Pt on Si's site in diamond cubic Si (Fd-3m) (charge -1, spin 1/2, about C1 symmetry, nucleus: Si with 4 Si at 2.35 to 2.36 Å, 5.97 Å from the atom with the most spin, mean of 2 alike) was studied in hybrid DFT (HSE06) (remark: not the lowest state that a search found; the ground state is unsure; the isotropic part lacks core polarization), where its isotropic hyperfine interaction with the ²⁹Si nucleus equals -31.1 MHz and its ²⁹Si anisotropic HFCC A_aniso (A∥ = A_iso + 2A_aniso) equals -4.01 MHz.